Calculated properties

Ru thermal ALD on Ru(0001) with Ru(PF₃)₅ as the precursor and HCHO as the co-reactant, doses: 10 Pa for 2 s then 100 Pa for 10 s, with 5 s purges | a mean-field microkinetic model on RPBE//rev-vdW-DF2 (worse than guessing on published processes) (remark: this model missed its lab check; no growth of Ru; that may be false, as this functional puts deposition too far uphill) | net GPC (Ru, 200 °C): 0.00 atoms/nm²